compound	space group	system	method	remark	result
Sr2ZnPBi	Cmc21	-	HSE06	-	calculated smallest direct gap 0.266 eV
WMoIrAg	-	(001) film, about 10 Å thick (on the ordered crystal's own axes), with Ta for the outermost Mo	LDA	-	work function 4.20 eV
CaMgGe	Pnma	(100) facet, 14.8 Å thin film	r2SCAN	-	calculated band gap 0.32 eV
At2Br	C2	two-dimensional (2D) nanosheet, 3 ML	rev-vdW-DF2	-	ionization energy 6.04 eV
TiCoNi2Si2	P21/m	(100) facet, 11.4 Å thin film	HISS	-	work function 4.75 eV
Fe5Sn	C2/m	-	HSE06	-	magnetic moment 2.31 μB per atom
Pd3NiZn2	Cmmm	(010) facet, 6.3 Å thin film	r2SCAN	doubtful	surface energy 1.50 J/m²
Ca2MnPt4Ga3	P-4m2	-	r2SCAN+rVV10	-	density of states within about 0.4 eV of the Fermi level 0.378 states/eV per atom; spin polarisation near the Fermi level -3.72 %; largest spin moment on one atom 4.129 μB
ScNi6P4	P-6m2	neutral Sc-on-Ni antisite defect (4-fold site), 33-atom simulation cell	r2SCAN	-	density of states within about 0.4 eV of the Fermi level 0.480 states/eV per atom
Al2Si2P3Br3	P31m	two-dimensional (2D) nanosheet, 2 ML	LDA	doubtful	ionization energy 6.37 eV
ZrTiSnS6	P3m1	Ga substituting for Ti, 1 in 4	r2SCAN+rVV10	-	substitution energy 3.74 eV
IrIn2	I4/mcm	(101) surface, 4.3 Å film	r2SCAN	-	mean distance to the nearest neighbour 2.648 Å; distance between the film's outermost nuclei 2.620 Å; shortest distance between two atoms 2.598 Å
Cd6SSe2Te3	Pmm2	neutral Te-on-Cd antisite defect (site 1 of 4), 24-atom cell, chemical potentials of the pure elements	PBEsol	-	formation energy 2.39 eV
InAl5Sb6	Pm	-	HSE03	-	calculated widest gap near the Fermi level 1.510 eV; calculated gap between filled and empty levels 1.510 eV
Al2O3	P21/c	(001) facet, 5.0 Å thin film	HSE12s	-	ionization energy 8.38 eV
Y3Rh2NiIn3	P-62m	(10-10) facet, 19.3 Å thin film	r2SCAN+rVV10	doubtful: it includes the strain energy of another functional's geometry	surface energy 1.64 J/m²
Mo3Pd2N	P4132	O substituting for N, 1 in 4	PBEsol	-	density of states within about 0.4 eV of the Fermi level 0.528 states/eV per atom
TiPdNiSn	F-43m	(110) facet, 4.4 Å thin film	WC	-	calculated band gap 0.00 eV
Na2SrSnI6	R3	Hg dopant on a Na site (site 2 of 2), 1-in-6 replacement	r2SCAN+D3(BJ)	-	net spin moment of the cell 1 μB; largest spin moment on one atom 0.407 μB
Na2PdCrF7	Imma	-	PBEsol	doubtful: the cells may be in different spin or electronic states, so their differences needn't come from the stated change	calculated band gap 0.73 eV
K2NiF4	I4/mmm	(001) facet, 13.0 Å thin film	sX-LDA	not the ground state	electron affinity 0.72 eV
Mo3Zn2N	P4132	(001) facet, 8.4 Å thin film	r2SCAN+D3(BJ)	-	work function 4.31 eV
Li8TeSe3O16	P2	-	PBEsol	-	mean electronic relative permittivity 3.597; long-wavelength refractive index (mean over directions) 1.897
ZrTa3C4	R-3m	neutral O interstitial, 32-atom cell, chemical potentials of the pure elements	PBEsol	-	formation energy 1.47 eV
Ti3MoC4	C2/m	-	r2SCAN+D3(BJ)	-	formation energy -0.86 eV per atom
Al3PAsSb	P3m1	S substituting for As (site 1 of 2), 1 in 8	LDA	-	calculated gap between filled and empty levels 0.000 eV
Sr2YCu3O6	P4/mmm	(101) facet, 7.1 Å thin film	MACE-MPA-0 (machine-learned potential)	-	surface energy 0.76 J/m²
Cu2HgSnTe4	I-42m	Ge substituting for Te, 1 in 16	HSE06	-	calculated gap between filled and empty levels 0.000 eV
Hf2CuAuZn8	Immm	-	r2SCAN	-	formation energy -0.19 eV per atom
Lu6IrO12	R-3	-	PBEsol	-	magnetic moment 0.16 μB per atom
YNbN2	P63/mmc	(11-20) facet, 4.7 Å thin film	LDA	-	density of states within about 0.2 eV of the Fermi level 0.577 states/eV per atom
Ti3GeC	Cmcm	(110) facet, 12.1 Å thin film	r2SCAN+SOC	-	surface energy 2.58 J/m²